Computed values

Q: What does harmonic transition-state theory on r²SCAN+rVV10//rev-vdW-DF2 give for the reaction CH3CH(CH3)OH* → CH3CH(CH2)OH* + H* on Ir(111) precovered with 1.9 (MeCp) per nm² (1.61 nm² cell) (remark: the same calculation in rev-vdW-DF2 missed its lab check on clean surfaces' barriers; any barrier to entering the layer is left out; may be too fast, as any rise to the separated fragments isn't counted)?
A: The log₁₀ of the reaction probability per gas-surface collision at 300 °C, without blocking by the layer is -2.8.

Q: What does harmonic transition-state theory on r²SCAN+rVV10//rev-vdW-DF2 give for CH₃CH₂OH(ads) → CH₃CH₂O(ads) + H(ads) on Mo(110) at a C₆H₆ precoverage of 1.7 nm⁻² (surface cell area 1.75 nm²) (remark: the same calculation in rev-vdW-DF2 missed its lab check on clean surfaces' barriers; any barrier to entering the layer is left out)?
A: The log₁₀ of the reaction probability per gas-surface collision at 300 °C, without blocking by the layer is 0.0.

Task: estimate the harmonic transition-state theory on optB88-vdW//rev-vdW-DF2 result for BH₃* dissociation to BH₂* + H* on Cl/Rh(211) with 5.6 Cl atoms/nm² (surface cell area 1.07 nm²) (remark: the same calculation in rev-vdW-DF2 missed its lab check on clean surfaces' barriers; any barrier to entering the layer is left out).
Answer: log₁₀ of the reaction probability per gas-surface collision at 300 °C, without blocking by the layer 0.0

Q: What does harmonic transition-state theory on RPBE//rev-vdW-DF2 give for the reaction Ru(dmbd)(CO)3* → Ru(dmbd)(CO)2* + CO* on Ru(10-15) precovered with 1.2 dmbd per nm² (1.69 nm² cell, dmbd: 2,3-dimethylbutadiene) (remark: only an estimate, as no saddle converged; may be too fast, as any rise to the separated fragments isn't counted)?
A: The log₁₀ of the reaction probability per gas-surface collision at 300 °C, without blocking by the layer is 0.0.